Formula	Symmetry	Theory	Remark	Formation energy referenced to the P-3m1 phases of Ca2IrZn6 and Ba2IrZn6 [meV per atom]
Zn6IrCaBa	P3m1, trigonal	DFT (PBEsol)	doubtful: the cell and its end members may not have kept one structure	34.65